DFT results

- LiSiB6 (space group Cmce, No. 64): HSE06 calculated E_g 2.37 eV
- Mg2Cu6Sb5 (space group I4/mmm, No. 139): r2SCAN calculated E_g 0.00 eV
- Li3CaVN3 (space group R-3): HSE06 calculated E_g 3.64 eV
- Sr2TiRuO6 (space group P4/mmm, No. 123): HSE06 calculated E_g 0.00 eV
- Y6UO12 (space group R-3, No. 148): HSE06 calculated E_g 3.76 eV
- Rh2AuSn2 (space group P4/mbm, No. 127): r2SCAN calculated E_g 0.00 eV
- C6H5Br3Se (space group C2/c): HSE06 calculated E_g 2.35 eV
- Fr6Co2O5 (space group Cm, No. 8): HSE06 calculated E_g 2.08 eV
- CaLa2Zn4Si4 (space group Immm, No. 71): HSE06 calculated E_g 0.00 eV
- Sb(HF2)F4 (space group C2/m, No. 12): HSE06 calculated E_g 6.79 eV
- Fr3Pt2O4 (space group Cmcm, No. 63): HSE06 calculated E_g 1.03 eV
- Ga23O27N5 (space group P1, No. 1): HSE06 calculated E_g 2.37 eV
- Ce2OsPt3Si4 (space group P-4m2, No. 115): HSE06 calculated E_g 0.00 eV
- NaAg2ScBr6 (space group R3, No. 146): HSE06 calculated E_g 3.57 eV
- Mg2GeS4 (space group Pnma): HSE06 calculated E_g 3.49 eV
- Sn6SiO8 (space group F-43m, No. 216): HSE06 calculated E_g 2.20 eV